formula	system	functional	density of states within about 0.2 eV of the Fermi level [states/eV per atom]
2H-tantalum disulfide	two-dimensional (2D) nanosheet, N = 3 layers	PBE+D3(BJ)	0.737